{"compound": "(101) surface of α-cristobalite SiO2 with 4.9 Q³ silanols/nm²", "system": "band of the symmetric C-H stretch of CH3 bonded to O (3 modes per cell) at the reacting site after the step Hf-O-H* + Ti(OMe)4 → Hf-O-Ti(OMe)3* + MeOH (earlier: HfCl4 binds at O-H and loses Cl as HCl, then H2O replaces the grafted group's Cl with OH, releasing HCl (three times)), 1.6 nm² cell", "method": "rev-vdW-DF2", "remark": "the product may have lower forms", "average length of the stretching bonds [Å]": 1.103}
{"compound": "InGaZnO4 (amorphous, surface OH: 6.9 nm⁻²)", "system": "band of the antisymmetric C-H stretch of CH3 bonded to Sn (4 modes per cell) at the reacting site after the step O-SnMe3* + H2O → O-SnMe2(OH)* + CH4 (earlier: SnMe4 binds at O-H and loses Me as CH4), 1.2 nm² cell", "method": "GGA-PBEsol", "remark": "one small patch, and a learned potential made the glass; another conformer than in r2SCAN+rVV10; the product may have lower forms", "average length of the stretching bonds [Å]": 1.101}
{"compound": "pristine (0001) face of beta-Si3N4", "system": "band of the C-C stretch of CH3 bonded to C (mixed with the N-C stretch of CH3 bonded to N; the 2nd highest in wavenumber of 3 such; 2 modes per cell) at the reacting site after the step Hf(NEtMe)4 → Hf(NEtMe)3* + NEtMe*, 1.5 nm² cell", "method": "rev-vdW-DF2", "remark": "the product may have lower forms", "average length of the stretching bonds [Å]": 1.527}
{"compound": "amorphous HfO2 with 6.7 OH per nm²", "system": "band of the O-H stretch of hydrogen-bonded OH bonded to two Hf (the higher in wavenumber of 2 such; one mode per cell) at the reacting site after the step O-H* + O-HfCl3* → (O)2HfCl2* + HCl (earlier: HfCl4 binds at O-H and loses Cl as HCl), 1.2 nm² cell", "method": "rev-vdW-DF2", "remark": "one small patch, and a learned potential made the glass; the product may have lower forms", "average length of the stretching bonds [Å]": 0.982}
{"compound": "bare Mo(110) surface", "system": "band of the Mo-O stretch of O bonded to C and three Mo (the higher in wavenumber of 2 such; one mode per cell) at the reacting site before the step OMe* + H* → MeOH (earlier: MeOH dissociates at a bond to H), 1.1 nm² cell", "method": "rev-vdW-DF2", "average length of the stretching bonds [Å]": 2.131}
{"compound": "bare W(110)", "system": "band of the symmetric Si-C stretch of CH3 bonded to Si and W (one mode per cell) at the reacting site after the step SiMe3(NMe2) → SiMe3* + NMe2*, 1.1 nm² cell", "method": "r2SCAN+rVV10", "remark": "the product may have lower forms", "average length of the stretching bonds [Å]": 1.917, "Cartesian interatomic force constant along the bond [eV/Å²]": 10.0}
{"compound": "Si0.5Ge0.5(100)-(2×1), with one H on each dimer atom", "system": "band of the symmetric C-H stretch of CH3 bonded to C (3 modes per cell) at the reacting site after the step Si-H* + Hf(NEtMe)4 → Si-Hf(NEtMe)3* + HNEtMe, 1.2 nm² cell", "method": "r2SCAN+rVV10", "remark": "one random arrangement of the alloy; the product may have lower forms", "average length of the stretching bonds [Å]": 1.093, "Cartesian interatomic force constant along the bond [eV/Å²]": 29.7}
{"compound": "hydroxylated bixbyite-type In2O3(111) (3.4 bridging OH nm⁻²)", "system": "band of the In-O stretch of OH bonded to Hf and In (mixed with the symmetric In-O stretch of OH bonded to three In; one mode per cell) at the reacting site after the step O-H* + HfCl4 → O-HfCl3* + HCl, 1.8 nm² cell", "method": "GGA-PBEsol", "remark": "the product may have lower forms", "average length of the stretching bonds [Å]": 2.180}
{"compound": "adsorbate-free Si(001)-(2x1)", "system": "band of the Ge-Si stretch of SiH2 bonded to Cl and Ge (one mode per cell) at the reacting site after the step SiH3Cl(g) → SiH2Cl* + H* (at neighbouring atoms of two dimers in one row (bare Si and bare Ge)), 2.4 nm² cell", "method": "rev-vdW-DF2", "remark": "the product may have lower forms", "average length of the stretching bonds [Å]": 2.382}
{"compound": "pristine (010) face of beta-Ga2O3", "system": "band of the antisymmetric Si-C stretch of CH3 bonded to Si (mixed with the rock of CH3 bonded to Si; one mode per cell) at the reacting site after the step SiMe3(NMe2) → SiMe3* + NMe2*, 1.4 nm² cell", "method": "rev-vdW-DF2", "remark": "the product may have lower forms", "average length of the stretching bonds [Å]": 1.878}
{"compound": "bare Rh(111) surface", "system": "band of the Rh-O stretch of O bonded to Mo and Rh (2 modes per cell) at the reacting site before the step MoO2Cl* → MoO2* + Cl* (earlier: MoO2Cl2 dissociates at its bond to Cl), 1.0 nm² cell", "method": "GGA-PBEsol", "average length of the stretching bonds [Å]": 2.079}